With PBEsol, we obtain for tetragonal LaAgTi₂O₆ [No. 123] (+3.6% biaxial strain in the (001) plane) a volume of 12.1 Å³/atom.
With r2SCAN, we obtain for tetragonal Au₂HgSiTe₄ [No. 121] a volume of 31.0 Å³/atom.